Calculated properties

near-interface O vacancy in SiO₂/4H-SiC(11̄00), 2-coordinated site (all Si) in amorphous SiO₂, 3.2 Å away from interface 2 by HISS (remark: one site in one model; shallow levels aren't counted) -> equilibrium charge state for E_F = E_VBM of 4H-SiC 2 e, q at E_F = E_CBM (4H-SiC) 0.00 e
isolated slab with 6 metal-atom layers built from bulk ferroelectric Pca21 Hf₀.₅Zr₀.₅O₂ in the (001) orientation, alternating hafnium and zirconium planes, polar direction c, 1 by 2 cell of area 53 Å² in which the positive face gains 3 OH⁻ and the negative face gains 3 H⁺ by one-shot HSE06 on r2SCAN+rVV10 orbitals and geometries (remark: not checked against measurements; includes the effect of the field from its faces' net charge; rough, as the bare film leaves this phase) -> E(products) − E(reactants) per pair of charges put on the faces when the bare slab takes up H₂O -1.436 eV